DFT results

Within r2SCAN meta-GGA, a dilute Ga solute in tetragonal Fe2B in I4/mcm (remark: it replaces Fe; with a chemical potential of -0.19 eV for the replaced atom) is found to have a heat of solution from its element of 0.80 eV. Within HSE06 hybrid DFT, the (100) surface plane of orthorhombic GaNH3F3 in Aem2 (a half-occupied layer of F termination above H, from the bulk band edges) is found to have an ionization energy of 9.7 eV. The (130) surface of BaFeN2 in Cmce (ending in Ba over N, Fe, N and Ba, from the bulk band edges) was studied in r2SCAN meta-GGA (remark: The ionisation energy lies outside the usual range, so it may be wrong), where its electron affinity equals 1.1 eV. A missing Se atom (v_Se) in orthorhombic SnAg2SeS2 in Cmc2_1 was studied in r²SCAN+rVV10 with HSE06 band edges (remark: further charges may be stable), where its zero phonon line (hole capture at charge -1) equals 0.83 eV, its relaxation energy (hole capture at charge -1) equals 0.15 eV, its mean phonon energy (hole capture at charge -1) equals 16 meV, its lower bound on the Huang Rhys factor (hole capture at charge -1) equals 9.5, its classical barrier to nonradiative capture (hole capture at charge -1) equals 0.76 eV and its emission peak if radiative (hole capture at charge -1) equals 0.68 eV. Within HSE06 hybrid DFT, the (111) surface plane of cubic V2TiO4 in Fd-3m (a half-occupied layer of V termination above 4 O, from the bulk band edges) is found to have an ionization energy of 3.4 eV. O-site F (F_O) in cubic TaCoSr2O6 in Fm-3m was studied in r²SCAN with HSE06 band edges, where its transition level above valence band (+1/0) equals 2.86 eV and its transition level below conduction band (+1/0) equals 1.12 eV. Within r2SCAN meta-GGA, the As-C pair (As_B–C_As) in cubic boron monoarsenide (remark: As_B–C_As(+1) can rearrange into a lower defect; As_B–C_As can rearrange into a lower defect) is found to have a lowest energy found relative to the nearest pair (charge +1, 3.97 Å apart) of 1.10 eV. Within r2SCAN meta-GGA, the (110) surface plane of orthorhombic AuTh in Cmcm (Au termination above Th) is found to have a surface energy of 1.2 J/m². Within r2SCAN meta-GGA, the (100) surface plane of cubic SnNi6Y12 in Im-3 (4 Y termination above Ni) is found to have a work function of 3.1 eV. Within r²SCAN+U, the (011) surface plane of monoclinic CuNi2P2O8 in P2_1/c (Ni termination above a half-occupied layer of O and O) is found to have an outer atoms move out from slab middle (Ni) of -0.39 Å. Within r²SCAN+rVV10, the (40-1) surface plane of monoclinic ZrAg2Te3 in C2/m (Te termination above a half-occupied layer of Ag and Te, from the bulk band edges) is found to have an ionization energy of 5.0 eV. Within r²SCAN with HSE06 band edges, Ba on Sr's site in rock-salt SrO in Fm-3m is found to have a unpaired electrons (charge +1) of 1 and a unpaired electrons (charge 0) of 0.00.